First-principles data

amorphous InGaZnO4 with 6.9 OH groups/nm², C atom (in C12H33N4Zr; bonded to 2 H, N and C; one of 4 alike) of reacted Zr(NEtMe)4 (turned into C12H33N4Zr (with H from the slab, on Ga and O)), θ = 0.43 nm⁻² / r²SCAN+rVV10 (remark: one small patch, and a learned potential made the glass; the surface is metastable, as it has a lower form; other products may be lower) / shortest C-H bond distance 1.09 angstrom / maximum C–H bond length 1.11 angstrom / interatomic distance between bonded C and N atoms 1.45 angstrom / C–C bond length 1.53 angstrom / vertical distance above the highest heavy atom of the adsorbate-free surface 4.1 angstrom
α-Al2O3 (0001) (hydroxylated, bridging OH: 15.3 nm⁻²), C atom (in C4H12N2Sb; bonded to 3 H and N; one of 4 alike) of the adsorbed product of the step O-H* + Sb(NMe2)3 → O-Sb(NMe2)2* + HNMe2, θ = 0.73 nm⁻² / r²SCAN+rVV10 (remark: the product may have lower forms) / shortest C-H bond distance 1.09 angstrom / maximum C–H bond length 1.10 angstrom / interatomic distance between bonded C and N atoms 1.45 angstrom / vertical distance above the highest heavy atom of the adsorbate-free surface 2.9 angstrom
clean (0001) surface of hexagonal La2O3, C atom (bonded to 3 H and Si; one of 3 alike) of intact adsorbed SiMe3(NMe2), θ = 0.83 nm⁻² / r²SCAN+rVV10 / shortest C-H bond distance 1.09 angstrom / maximum C–H bond length 1.10 angstrom / interatomic distance between bonded C and Si atoms 1.87 angstrom / vertical distance above the highest heavy atom of the adsorbate-free surface 2.7 angstrom
clean c-TaN(100) with a distorted structure, C atom (bonded to 3 H and Al) of intact adsorbed AlMe2(OiPr), θ = 0.65 nm⁻² / r²SCAN+rVV10 (remark: the thin slab distorts; the surface is metastable, as it has a lower form) / shortest C-H bond distance 1.09 angstrom / maximum C–H bond length 1.10 angstrom / interatomic distance between bonded C and Al atoms 1.95 angstrom / vertical distance above the highest heavy atom of the adsorbate-free surface 3.6 angstrom
OH/NH-terminated β-Si3N4(0001) with 6.0 OH nm⁻² and 6.0 NH nm⁻², C atom (in C12H33N4Zr; bonded to 2 H, N and C; C-N 1.49 Å, C-C 1.51 Å) of reacted Zr(NEtMe)4 (turned into C12H33N4Zr (with H from the slab, on O)), θ = 0.67 nm⁻² / r²SCAN+rVV10 (remark: the surface is metastable, as it has a lower form; other products may be lower) / shortest C-H bond distance 1.09 angstrom / maximum C–H bond length 1.10 angstrom / vertical distance above the highest heavy atom of the adsorbate-free surface 2.5 angstrom
(101) face of alpha-cristobalite SiO2 carrying 4.9 hydroxyls per square nanometre as single silanols, C atom (in a molecule with no bond to the surface; bonded to 2 H, O and C; one of 2 alike) of intact adsorbed ethylene glycol, θ = 0.61 nm⁻² / r²SCAN+rVV10 / shortest C-H bond distance 1.09 angstrom / maximum C–H bond length 1.10 angstrom / interatomic distance between bonded C and O atoms 1.43 angstrom / C–C bond length 1.52 angstrom / vertical distance above the highest heavy atom of the adsorbate-free surface 2.1 angstrom